First-principles data

Calculations on tetragonal GeSi$_{3}$ [P$\bar{4}$m2, #115] with PBEsol yield an arithmetic mean of the Voigt and Reuss shear moduli of 59.38 GPa, a modulus of elasticity (Hill average) of 145.4 GPa, a single-crystal elastic constant C11 of 175.3 GPa, a single-crystal elastic constant C12 of 30.94 GPa and a single-crystal elastic constant C13 of 57.82 GPa.